HSE06 gives ZrCl2 [P63/mmc] a calculated direct band gap of 2.00 eV.

HSE06 predicts that CaPtO3 [R-3] has a calculated direct band gap of 3.46 eV.

HSE06 gives CuAsTeSe [C2/m] a calculated direct band gap of 0.62 eV.

HSE06 gives HfMo6S8 [P1] a calculated direct band gap of 1.37 eV and a calculated band gap with SOC of 1.16 eV.

HSE06 gives Hf2Pt2InAs [I-42d] a calculated direct band gap of 1.26 eV.

HSE06 predicts that Zn7Ga24O4N26 [Imm2] has a calculated direct band gap of 2.28 eV.

HSEsol predicts that MgAgP [F-43m] has a calculated direct band gap of 0.73 eV, a theoretical density of 4.88 g/cm³ and a decomposition energy (negative if stable) of 34 meV atom⁻¹.

HSE06 predicts that Cs2RbCdGaTe4 [P212121] has a calculated direct band gap of 2.67 eV, a theoretical density of 4.49 g/cm³ and a decomposition energy (negative if stable) of 0 meV atom⁻¹.